Simulation summary

| formula | system | theory | remark | minimum energy thermochemically required for the reaction at 0 K [eV] |
|---|---|---|---|---|
| dissociative electron ionisation of an isolated SeBr(NH2) molecule into SeBr⁺, neutral NH2 and 2 outgoing electrons | - | PBE0-D3(BJ)//ωB97X-D3(BJ) | not checked against measurements | 11.57 |
| dissociative electron attachment to gas-phase TiHF2 yielding F⁻ and TiHF | - | r²SCAN-D4//ωB97X-D3(BJ) | not checked against measurements | 3.18 |
| gas-phase dissociative electron attachment e⁻ + ZnMe(SiH3) → ZnMe⁻ + SiH3 | - | r²SCAN-D4//ωB97X-D3(BJ) | not checked against measurements | 2.09 |
| the gas-phase dissociative electron attachment e⁻ + C7F8 → C7F7⁻ (SMILES F[C](F)c1c(F)c(F)c(F)c(F)c1F) + F | parent molecule: octafluorotoluene | PBE0-D3(BJ)//ωB97X-D3(BJ) | not checked against measurements | 3.29 |